Simulation summary

tetragonal GeS2 (space group No. 92) by DSH → calculated energy gap 3.45 eV; vs observed: GeS2 (amorphous): optical gap 3.2 eV (298 K, approximate)
Mg2CdZnTe2Se2 (space group Pmm2) by r2SCAN → unit-cell parameter a 4.343 Å, unit-cell parameter b 8.781 Å, c 6.132 Å, density ρ 4.541 g cm⁻³, mean nearest-neighbor separation 2.597 Å